Computed values

HSE06 predicts that the Au6 Hf1 Mg5(100) surface (C2/m) (13.9 Å film) has a theoretical band gap of 0.00 eV.
WC gives the (110) surface of HfZrAg2 (P4mm) (12.1 Å film) a theoretical band gap of 0.00 eV.
PBEsol gives the Co1 Rh2 Ru1(11-20) surface (R-3m) (5.3 Å film) a theoretical band gap of 0.00 eV.
HSE06 gives a (101) film of NbRh (about 11 Å thick) a theoretical band gap of 0.00 eV.
HSE06 gives ordered FePd2Se0.5S1.5 (Cm) a theoretical band gap of 0.00 eV.
HSE12s predicts that a film with its surfaces parallel to the (100) planes of Cu1 Ti1 W1 (about 8 Å thick (on the ordered crystal's own axes), with Ag for the outermost Cu) has a theoretical band gap of 0.00 eV.
HSE06 predicts that the Al2 In3 N2 P3(11-20) surface (R3m) (7.6 Å film) (remark: doubtful: the run may have ended in a false, metastable or unconverged electronic or spin state) has a theoretical band gap of 1.57 eV.
PBEsol gives the Ge1 Ti1 Zr1(001) surface (I4/mmm) (7.4 Å film) a theoretical band gap of 0.00 eV.
HSE06 predicts that the (11-20) surface of NiCuAl2 (R3m) (8.2 Å film) has a theoretical band gap of 0.00 eV.
HISS predicts that the ordered InP0.4As0.4Sb0.2(010) surface (Cm) (6.5 Å film) has a theoretical band gap of 1.23 eV.
HSE06 gives a film with its surfaces parallel to the (10-10) planes of Cu2 Li1 P2 Y1 (about 14 Å thick) a theoretical band gap of 0.00 eV.
GW (G0W0 from r2SCAN) gives RbCrSe2 (P-3m1) a theoretical band gap of 2.17 eV.